Computed values

crystal & symmetry & case & theory & remark & result \\
\hline
ZnAsP & I2$_{1}$2$_{1}$2$_{1}$ & lattice parameters set to CdAsP values & HSE06 & - & computed band gap 0.67 eV \\
Mo$_{4}$GaTe$_{4}$Se$_{4}$ & F$\bar{4}$3m & ε$_{biax}$ = -0.75% in the (001) plane & PBEsol & doubtful: the smearing may have much effect on the result & magnetic moment 0.05 μB per atom \\
PtPdSi2 & P21/m & +2.4% biaxial strain in the (010) plane & PET-OMAD-S (machine-learned potential) & - & energy relative to the unstrained cell 7.966 meV/atom; mean in-plane stress, positive in tension 3.645 GPa \\
In$_{8}$Ge$_{3}$ & C2/m & +3.6% (001) biaxial strain, out-of-plane dimension fixed & BEEF-vdW & - & computed band gap 0.00 eV \\
MgZn$_{2}$HgSe$_{4}$ & C2 & - & r2SCAN & - & volume 25.1 Å³ per atom \\
BaGe$_{2}$ & P$\bar{3}$m1 & lattice parameters set to BaSi$_{2}$ values & LDA (VWN)+SOC & - & density of states within about 0.2 eV of the Fermi level 0.147 states/eV per atom \\
Ga$_{4}$N$_{2}$PAs & P3m1 & P3m1 ordering, 40% unlike pairs & r2SCAN & - & density of states within about 0.4 eV of the Fermi level 0.068 states/eV per atom \\
Ge$_{2}$SnS$_{2}$Te & P$\bar{3}$m1 & - & SCAN & doubtful: the gap is so narrow that the bands may be crossed or inverted & computed smallest direct gap 0.018 eV \\
GeBiSbTe4 & - & sheet, +2.4% biaxial strain in its plane & PBEsol & - & energy relative to the unstrained cell 7.914 meV/atom; mean in-plane stress, positive in tension 2.412 N/m \\
Ba$_{2}$Na$_{4}$Sn$_{2}$SeS$_{5}$Te$_{2}$ & Cm & - & HSE06 & - & computed smallest direct gap 2.876 eV \\
W2Mo2CrN5 & P3m1 & -0.75% uniaxial strain along [0001] & r2SCAN & - & volume 9.8 Å³ per atom \\
Hf$_{2}$MoGe$_{2}$ & P4/mbm & - & PET-OMat-S (machine-learned potential) & - & formation energy -0.60 eV per atom \\
Cd$_{6}$S$_{3}$Se$_{2}$Te & R3m & - & r2SCAN & - & electron effective mass 0.11 electron masses \\
Y$_{4}$Rh$_{2}$Co$_{2}$BC & I4/mmm & -1.5% uniaxial strain parallel to [001] & SevenNet-l3i5 (machine-learned potential) & - & volume 18.0 Å³ per atom \\
Ga$_{5}$AlB$_{2}$N$_{8}$ & P3m1 & at 12 GPa & r2SCAN & - & electron effective mass 0.35 electron masses \\
LiAgGa2Se4 & I-4 & - & r2SCAN & - & volume 24.1 Å³ per atom \\